DFT results

With PBEsol ΔSCF on r²SCAN+rVV10 geometries, we obtain for an N atom (in CH6AlN2; bonded to H, N and Al; accepting an H bond from O) of the adsorbed product of the step O-AlMe2* + N2H4 → O-AlMe(NHNH2)* + CH4 (earlier: AlMe3 monomer binds at O-H and loses Me as CH4) on α-cristobalite SiO2(101) with 4.9 single silanols per nm² (coverage 0.61 per nm²) (remark: its lab check passed, but had no case like this; the product may have lower forms) a N 1s binding energy (referenced to the vacuum level of the adsorbate-free surface, calibrated to one measured line) of 405.13 eV.

With r²SCAN ΔSCF on r²SCAN+rVV10 geometries, we obtain for an N atom (bonded to 2 C and Hf; one of 2 alike) of intact adsorbed Hf(NEtMe)4 on Ru(0001) surface with a 1/4 ML p(2×2) oxygen adlayer in hcp hollow sites (coverage 0.57 per nm²) (remark: its lab check passed, but had no case like this) a N 1s core-level binding energy relative to EF (calibrated against one experimental peak) of 397.86 eV.

With HSE06 ΔSCF on r²SCAN+rVV10 geometries, we obtain for an N atom (bonded to H and 2 C, and to Zr of the surface) of intact adsorbed HNMe2 on hydroxylated monoclinic ZrO2(-111), with 4.5 bridging OH per nm² (coverage 0.75 per nm²) (remark: its lab check passed, but had no case like this) a N 1s binding energy (referenced to the vacuum level of the adsorbate-free surface, calibrated to one measured line) of 404.69 eV.

With HSE06 ΔSCF on r²SCAN+rVV10 geometries, we obtain for an N atom (bonded to H and 2 C, and to Hf of the surface) of intact adsorbed HNMe2 on bare monoclinic HfO2(-111) (coverage 0.76 per nm²) (remark: its lab check passed, but had no case like this) a N 1s binding energy (referenced to the vacuum level of the adsorbate-free surface, calibrated to one measured line) of 405.33 eV.

With r²SCAN ΔSCF on r²SCAN+rVV10 geometries, we obtain for an N atom (in N2; bonded to N, and to 3 Ta of the surface; one of 2 alike) of reacted N2O (split into N2 (on Ta) and O (on Ta)) on bare Ta(110) (coverage 0.81 per nm²) (remark: other products may be lower) a N 1s core-level binding energy relative to EF (calibrated against one experimental peak) of 398.08 eV.

With r²SCAN ΔSCF on r²SCAN+rVV10 geometries, we obtain for an N atom (in C8H24N4Ta; bonded to 2 C and Ta; one of 4 alike) of the adsorbed product of the step O-H* + Ta(NMe2)5 → O-Ta(NMe2)4* + HNMe2 on hydroxylated wurtzite ZnO(10-10) (OH_t 3.0 nm⁻², OH_br 3.0 nm⁻², H2O 3.0 nm⁻²) (coverage 0.75 per nm²) (remark: its lab check passed, but had no case like this; the product may have lower forms) a N 1s binding energy (referenced to the vacuum level of the adsorbate-free surface, calibrated to one measured line) of 402.20 eV.

With HSE06 ΔSCF on r²SCAN+rVV10 geometries, we obtain for an N atom (bonded to 2 C and Hf, and to Ti of the surface) of intact adsorbed HfCp(NMe2)3 on hydroxylated anatase TiO2(001), with 4.7 terminal OH per nm² (coverage 0.78 per nm²) (remark: its lab check passed, but had no case like this; the real surface's full reconstruction is left out; at best metastable, as a reacted form is lower) a N 1s binding energy (referenced to the vacuum level of the adsorbate-free surface, calibrated to one measured line) of 403.93 eV.

Calculations on an N atom (in C2H5N; bonded to 2 C, and to 2 Co of the surface) of the adsorbed product of the step NMe2* → MeN=CH2* + H* (earlier: NMe2 is adsorbed alone) on Co(0001) (clean surface) (coverage 1.19 per nm²) with RPBE ΔSCF on r²SCAN+rVV10 geometries (remark: its lab check passed, but had no case like this; the product may have lower forms) yield a N 1s core-level binding energy relative to EF (calibrated against one experimental peak) of 398.39 eV.

With r²SCAN ΔSCF on r²SCAN+rVV10 geometries, we obtain for a surface N atom (bonded to 2 Si, and to Hf of the adsorbate; 0.2 Å below the adsorbate-free surface's top heavy atom; one of 3 alike) beside intact adsorbed Hf(NEtMe)4 on bare β-Si3N4(0001) (coverage 0.67 per nm²) (remark: its lab check passed, but had no case like this; the surface is metastable, as it has a lower form; partly dissociated, with a bond stretched by over 18%) a N 1s binding energy (referenced to the vacuum level of the adsorbate-free surface, calibrated to one measured line) of 401.92 eV, a N 1s chemical shift referenced to the substrate's own N 1s line of -0.72 eV, an initial-state contribution to the N 1s core-level shift relative to the substrate peak of -0.42 eV and a N 1s core-level shift from the substrate line (final-state part only) of -0.30 eV.

Calculations on an N atom (bonded to H and 2 Si, and to Al of the surface; donating an H bond to N) of intact adsorbed SiMe3(NHSiMe3) on bare AlN(10-10) (coverage 0.59 per nm²) with PBEsol ΔSCF on r²SCAN+rVV10 geometries (remark: its lab check passed, but had no case like this; at best metastable, as a reacted form is lower) yield a N 1s binding energy (referenced to the vacuum level of the adsorbate-free surface, calibrated to one measured line) of 404.01 eV and a N 1s chemical shift referenced to the substrate's own N 1s line of 2.65 eV.

Calculations on an N atom (bonded to 2 C and Si, and to Si of the surface) of intact adsorbed SiH2(NEt2)2 on clean NiSi(010) surface (indexed in Pnma with b as the shortest axis) (coverage 0.44 per nm²) with r²SCAN ΔSCF on r²SCAN+rVV10 geometries (remark: its lab check passed, but had no case like this; the thin slab distorts; the surface is metastable, as it has a lower form) yield a N 1s core-level binding energy relative to EF (calibrated against one experimental peak) of 399.66 eV.

With PBEsol ΔSCF on r²SCAN+rVV10 geometries, we obtain for a surface N atom (bonded to H and 3 Ti, and to Ti of the adsorbate; donating an H bond to I; 0.1 Å above the adsorbate-free surface's top heavy atom; one of 2 alike) beside the adsorbed product of the step N-H* + TiI4 → N-TiI3* + HI on (111) surface of TiN with a full NH overlayer where the next nitrogen layer would lie (coverage 1.08 per nm²) (remark: its lab check passed, but had no case like this; an idealized termination; the product may have lower forms) a N 1s core-level binding energy relative to EF (calibrated against one experimental peak) of 397.10 eV and a N 1s chemical shift referenced to the substrate's own N 1s line of -0.34 eV.

Calculations on an N atom (bonded to 2 C and Hf; one of 2 alike) of intact adsorbed Hf(NEtMe)4 on bare bixbyite In2O3(111) (coverage 0.56 per nm²) with HSE06 ΔSCF on r²SCAN+rVV10 geometries (remark: its lab check passed, but had no case like this) yield a N 1s binding energy (referenced to the vacuum level of the adsorbate-free surface, calibrated to one measured line) of 402.71 eV.

Calculations on an added N atom (bonded to 1 O at 1.45 Å, 1 Ga at 1.91 Å, 1 Zn at 1.96 Å and 1 In at 2.17 Å; 2.2 Å into the amorphous InGaZnO4 from the interface) at an O vacancy with added N (charge +1; 2.2 Å into the amorphous InGaZnO4 from the interface) in a stack of SiO2 on InGaZnO4 (both amorphous, model 2) with PBEsol ΔSCF on HSE06 geometries (remark: atoms' shifts narrowly missed their lab check; one small model of the interface; includes a wider rearrangement of the stack; atoms move off their sites) yield a N 1s core-level binding energy referenced to the a-InGaZnO4 VBM (calibrated against one experimental line) of 397.34 eV.

With r²SCAN ΔSCF on r²SCAN+rVV10 geometries, we obtain for an N atom (bonded to 2 C, and to Al of the surface) of intact adsorbed pyridine on hydroxylated (1-102)-oriented α-Al2O3 slab with 4.1 singly coordinated and 4.1 bridging OH groups per nm² (coverage 0.82 per nm²) a N 1s binding energy (referenced to the vacuum level of the adsorbate-free surface, calibrated to one measured line) of 404.65 eV.

With PBEsol ΔSCF on HSE06 geometries, we obtain for an added N atom (bonded to 2 H at 1.00 to 1.01 Å and 1 Si at 1.71 Å; 0.3 Å into the amorphous SiO2 from the Si/SiO2 interface at the channel's upper face) at a Si dangling bond (backed by two Si and one O) with added NH2 (charge 0; 0.2 Å into the amorphous SiO2 from the Si/SiO2 interface at the channel's upper face) in a stack of HfO2 on SiO2/Si(001) (remark: atoms' shifts narrowly missed their lab check; one small model of the interface) a N 1s BE (vs. Si VBM, calibrated to one measured peak) of 397.89 eV.

Calculations on an N atom (in C2H6N; bonded to 2 C, and to 2 Cu of the surface) of reacted Sn(NMe2)4 (split into C6H18N3Sn (on Cu) and C2H6N (on Cu)) on Cu(100) (clean surface) (coverage 0.99 per nm²) with RPBE ΔSCF on r²SCAN+rVV10 geometries (remark: its lab check passed, but had no case like this; other products may be lower) yield a N 1s core-level binding energy relative to EF (calibrated against one experimental peak) of 397.74 eV.

With r²SCAN ΔSCF on r²SCAN+rVV10 geometries, we obtain for a surface N atom (bonded to 3 Ga, and to O of the adsorbate; 0.2 Å below the adsorbate-free surface's top heavy atom) beside adsorbed atomic O on clean GaN(10-10) (coverage 1.01 per nm²) (remark: its lab check passed, but had no case like this) a N 1s binding energy (referenced to the vacuum level of the adsorbate-free surface, calibrated to one measured line) of 402.65 eV, a N 1s chemical shift referenced to the substrate's own N 1s line of 0.86 eV, an initial-state contribution to the N 1s core-level shift relative to the substrate peak of 0.41 eV and a N 1s core-level shift from the substrate line (final-state part only) of 0.45 eV.

With r²SCAN ΔSCF on r²SCAN+rVV10 geometries, we obtain for a surface N atom (bonded to 4 Ta, and to Si of the adsorbate; 0.2 Å above the adsorbate-free surface's top heavy atom) beside intact adsorbed SiH(NMe2)3 on bare cubic TaN(100), distorted (coverage 0.65 per nm²) (remark: its lab check passed, but had no case like this; the thin slab distorts; the surface is metastable, as it has a lower form; the slab is probably too thin, so it may be 0.4 eV off) a N 1s core-level binding energy relative to EF (calibrated against one experimental peak) of 398.06 eV, a N 1s chemical shift referenced to the substrate's own N 1s line of -0.37 eV, an initial-state contribution to the N 1s core-level shift relative to the substrate peak of -0.63 eV and a N 1s core-level shift from the substrate line (final-state part only) of 0.26 eV.

With PBEsol ΔSCF on r²SCAN+rVV10 geometries, we obtain for an N atom (in C11H24N3Zr; bonded to H, 2 C and Zr) of reacted ZrCp(NMe2)3 (turned into C11H24N3Zr (with H from the slab, on O)) on dimerized (100) face of Si0.5Ge0.5, each dimer carrying OH on its silicon atom and H on its germanium atom, with the OH groups zigzagging from side to side along the row (coverage 0.82 per nm²) (remark: its lab check passed, but had no case like this; one random arrangement of the alloy; other products may be lower) a N 1s binding energy (referenced to the vacuum level of the adsorbate-free surface, calibrated to one measured line) of 404.47 eV.

With r²SCAN ΔSCF on r²SCAN+rVV10 geometries, we obtain for an N atom (in H3N2; bonded to H and N, and to 2 Pt of the surface) of the adsorbed product of the step N2H4 → NHNH2* + H* (N2H4 dissociates at a bond to H) on Pt(111) (clean surface) (coverage 0.94 per nm²) (remark: the program warned about the relaxation's electronic state; the product may have lower forms) a N 1s core-level binding energy relative to EF (calibrated against one experimental peak) of 399.51 eV.

Calculations on an added N atom (bonded to 4 W at 1.90 to 2.17 Å; in the electrode's outer plane that the polarization points towards) at interstitial N (in the electrode's outer plane that the polarization points towards) in a stack of orthorhombic Hf0.5Zr0.5O2 between W(001) electrodes with 6.0 more O per nm² with r²SCAN ΔSCF (remark: atoms' shifts narrowly missed their lab check; one small model of the interface; the stack has a lower, rebuilt form; atoms move off their sites; the oxide's binding energies are probably too high) yield a Fermi-level-referenced N 1s binding energy (calibrated with one measured line) of 397.50 eV.

With r²SCAN ΔSCF on r²SCAN+rVV10 geometries, we obtain for an N atom (in a molecule with no bond to the surface; bonded to H and 2 C) of intact adsorbed imidazole on Si(100)-(2×1):H,OH with one of each on every dimer and all OH along the same edge of the row (coverage 0.85 per nm²) (remark: the surface is metastable, as it has a lower form) a N 1s binding energy (referenced to the vacuum level of the adsorbate-free surface, calibrated to one measured line) of 406.18 eV.

Calculations on an added N atom (bonded to 3 Si at 1.78 to 1.79 Å; 2.5 Å into the 4H-SiC from the interface) at N on C's site with added H (charge 0; 2.1 Å into the 4H-SiC from the interface) in a stack of SiO2/4H-SiC(11-20) interface with PBEsol ΔSCF on HSE06 geometries (remark: atoms' shifts narrowly missed their lab check; one small model of the interface) yield a N 1s CEBE (zero at EV of 4H-SiC, scale calibrated to one measured line) of 396.70 eV.

With PBEsol ΔSCF on r²SCAN+rVV10 geometries, we obtain for an N atom (in C3H9AlN; bonded to 3 C and Al) of reacted AlH3(NMe3) (split into C3H11AlN (on Ir and O) and H (on Ir)) on Ir(111)-(2×2) with 0.25 ML of O in fcc sites (coverage 0.98 per nm²) (remark: its lab check passed, but had no case like this; other products may be lower; the hole is probably overscreened in this small cell) a N 1s core-level binding energy relative to EF (calibrated against one experimental peak) of 401.69 eV.

Calculations on an added N atom (bonded to 3 Si at 1.83 to 1.86 Å; 1.0 Å into the Si from the interface) at a Si dangling bond (backed by three Si) with N in place of the Si (charge 0; 1.0 Å into the Si from the interface) in a stack of HfO2/Si(001) with PBEsol ΔSCF on HSE06 geometries (remark: atoms' shifts narrowly missed their lab check; one small model of the interface) yield a N 1s BE (vs. Si VBM, calibrated to one measured peak) of 397.56 eV.

Calculations on an N atom (bonded to 5 Ta at 2.02 to 2.46 Å; 3.5 Å from the defect's centre; in the electrode's outer plane) at Al on Hf's site (3.2 Å into the monoclinic HfO2(001) from the electrode's outer plane) in a stack of m-phase HfO2(001) contacted on both sides by TaN(001) with r²SCAN ΔSCF (remark: atoms' shifts narrowly missed their lab check; one small model of the interface; the stack has a lower, rebuilt form; includes a wider rearrangement of the stack; atoms move off their sites) yield a Fermi-level-referenced N 1s binding energy (calibrated with one measured line) of 397.69 eV and a N 1s binding energy shift with respect to the average peak position within the electrode without the defect of -0.02 eV.

With PBEsol ΔSCF on r²SCAN geometries, we obtain for an N atom (bonded to 4 Ti at 1.94 to 2.29 Å and 1 La at 2.40 Å; bonded to the added La; 0.3 Å into the electrode from the electrode's outer plane) at La on Ti's site (0.6 Å outside the electrode's outer plane) in a stack of monoclinic ZrO2(010) between TiN(001) electrodes with 5.5 more O per nm² (remark: atoms' shifts narrowly missed their lab check; one small model of the interface) a Fermi-level-referenced N 1s binding energy (calibrated with one measured line) of 396.27 eV, a N 1s binding energy shift with respect to the average peak position within the electrode without the defect of -1.13 eV, a nitrogen 1s chemical shift excluding final-state screening, referred to the average photoemission line inside the electrode when the defect is not present of -1.18 eV and a contribution of final-state effects to the nitrogen 1s XPS shift from the mean peak position inside the electrode of the defect-free system of 0.05 eV.

With PBEsol ΔSCF on r²SCAN+rVV10 geometries, we obtain for an N atom (in C6H19N3OTa; bonded to 2 C and Ta; one of 2 alike) of the adsorbed product of the step O-Ta(NMe2)4* + H2O → O-Ta(NMe2)3(OH)* + HNMe2 (earlier: Ta(NMe2)5 binds at O-H and loses NMe2 as HNMe2) on amorphous InGaZnO4 with 6.9 OH per nm² (coverage 0.86 per nm²) (remark: its lab check passed, but had no case like this; one small patch, and a learned potential made the glass; the surface is metastable, as it has a lower form; the product may have lower forms) a N 1s binding energy (referenced to the vacuum level of the adsorbate-free surface, calibrated to one measured line) of 402.80 eV.

With PBEsol ΔSCF on r²SCAN+rVV10 geometries, we obtain for an N atom (in C6H6N; bonded to H and C, and to 2 La of the surface) of the adsorbed product of the step OH* + aniline → NHPh* + H2O on hydroxyl-covered hexagonal La2O3(0001) bearing 10.0 OH groups per square nanometer (coverage 0.83 per nm²) (remark: its lab check passed, but had no case like this; one of several forms of this termination; the surface is metastable, as it has a lower form; the product may have lower forms; a little less sure, as it converged slowly) a N 1s binding energy (referenced to the vacuum level of the adsorbate-free surface, calibrated to one measured line) of 400.88 eV.

Calculations on a surface N atom (bonded to 2 H and 2 Si; donating an H bond to N, donating an H bond to O, donating an H bond to S; 2.1 Å below the adsorbate-free surface's top heavy atom) beside reacted MeSO3H (split into CH3O3S (with no bond to the surface) and H (on N)) on amorphous Si2N2O surface with NH2, OH and NH densities of 1.7, 3.4 and 3.4 nm⁻², respectively (coverage 0.85 per nm²) with r²SCAN ΔSCF on r²SCAN+rVV10 geometries (remark: its lab check passed, but had no case like this; one small patch, and a learned potential made the glass; the surface is metastable, as it has a lower form; other products may be lower) yield a N 1s binding energy (referenced to the vacuum level of the adsorbate-free surface, calibrated to one measured line) of 404.31 eV, a N 1s chemical shift referenced to the substrate's own N 1s line of 2.11 eV, an initial-state contribution to the N 1s core-level shift relative to the substrate peak of 1.62 eV and a N 1s core-level shift from the substrate line (final-state part only) of 0.49 eV.

Calculations on an N atom (bonded to 2 C and Hf, and to Mo of the surface; one of 3 alike) of intact adsorbed Hf(NEt2)4 on Mo(110) (clean surface) (coverage 0.65 per nm²) with PBEsol ΔSCF on r²SCAN+rVV10 geometries (remark: its lab check passed, but had no case like this) yield a N 1s core-level binding energy relative to EF (calibrated against one experimental peak) of 398.79 eV.